First-principles data

At the r²SCAN+rVV10 level, initially unpassivated aluminum (110) surface with nitrogen adsorbed to an areal density of 17.8 atoms/nm² (0.90 nm² surface cell) (remark: a rebuilt layer, which a real surface needn't reach; from a provisional projection) shows a mean ICOHP before the modification step for the back bonds to aluminum that remain intact, at a lifted surface aluminum atom bonded to 3 of the added nitrogen atoms of -2.13 eV and a bond-averaged ICOHP of the back bonds to Al left intact by the modification (modified surface, outwardly displaced surface Al bound to 3 added N) of -0.58 eV.